Within TPSSh, Cu₂HgSiSeS₂Te [Cm] is found to have a computed band gap of 0.98 eV.
Within WC, HfAsSb [P4/nmm] is found to have a N(E) within ~0.2 eV of EF of 0.319 states/eV per atom.